First-principles data

- trigonal Zr4CSb2As (P-3m1, No. 164), (11-20) face, 9.0-Å-thick slab: PBEsol density of states within about 0.2 eV of the Fermi energy 0.539 states/eV per atom
- rhombohedral intermetallic CaCu2Al (R3m, No. 160), (11-20) face, 10.4-Å-thick slab: LDA (remark: doubtful: it includes the strain energy of another functional's geometry) surface energy 1.26 J/m^2
- Sn2GeSi (Pm), neutral Sn vacancy (site 3 of 6), 24-atom cell: r2SCAN (remark: doubtful) density of states within about 0.4 eV of the Fermi energy 0.196 states/eV per atom
- trigonal intermetallic Y3ZnAg2 (P-3m1, No. 164): PET-OMAD-S (machine-learned potential) heat of formation -0.35 eV/atom
- monoclinic silver zinc gallium selenide (AgZn2GaSe4) (Pm, No. 6), cadmium-on-gallium substitution, site fraction 1/4: r2SCAN substitution energy E_sub 0.12 eV
- orthorhombic ordered Ta0.25Nb0.75O2 (Immm, No. 71), (001) face, 10.5-Å-thick slab: HSE06 density of states within about 0.2 eV of the Fermi energy 0.283 states/eV per atom
- alpha-YSF, (100) face, 3.7-Å-thick slab: PET-OMAD-S (machine-learned potential) surface energy 0.53 J/m^2
- orthorhombic ordered Cd0.25Hg0.75S (Pmn2_1, No. 31), bismuth-on-cadmium substitution, site fraction 1/4: WC (remark: doubtful: it includes the strain energy of another functional's geometry) substitution energy E_sub 1.68 eV
- rhombohedral cobalt iodide (CoI3) (R-3, No. 148), two-dimensional structure, 2L: TM ionization energy 5.50 eV
- tetragonal intermetallic TaIr2Ga (P4/mmm, No. 123): r2SCAN density of states within about 0.4 eV of the Fermi energy 0.394 states/eV per atom
- tetragonal tin sulfide (SnS) (P4/nmm, No. 129), (001) face, 5.7-Å-thick slab: LDA ionization energy 4.64 eV [experiment: SnS (Pnma): ionisation energy 4.71 eV (single crystal, 300 K, XPS)]
- chalcopyrite AgInTe2, antimony-on-indium substitution, site fraction 1/10: HSE06 (remark: doubtful) theoretical largest energy gap near the Fermi level 0.898 eV, theoretical electronic gap between occupied and empty levels 0.898 eV [experiment: undoped AgInTe2 (chalcopyrite, I-42d): band gap 0.97 eV (300 K)]
- hexagonal intermetallic Y3Rh2Au3 (P-62m, No. 189), (10-10) face, 18.5-Å-thick slab: HISS density of states within about 0.2 eV of the Fermi energy 0.368 states/eV per atom
- tetragonal Au2AsPO8 (P-4, No. 81): vdW-DF hole effective mass (harmonic mean over directions) 3.295 m0
- tetragonal manganese nickel phosphide (MnNiP) (P4/nmm, No. 129), (100) face, 8.4-Å-thick slab: r²SCAN+rVV10 theoretical band-gap energy 0.00 eV
- monoclinic BiSbSTe2 (Cm, No. 8): HSE06@PBE theoretical band-gap energy 0.87 eV